1. a free-standing (100) film of 6 cation layers cut from polar orthorhombic (Pca21) ZrO2, polar axis c, 1×2 cell, bare, doped with 2 Al for Zr and 1 O vacancy per 51 Å² cell, dopants in the middle layers: r2SCAN on r2SCAN+rVV10 geometries (remark: not checked against measurements; includes the doped film's leaving its phase) solution energy (taking up corundum and giving off monoclinic ZrO2) 0.639 eV per Al, magnitude of the change on doping in the vacuum-level step 0.24 eV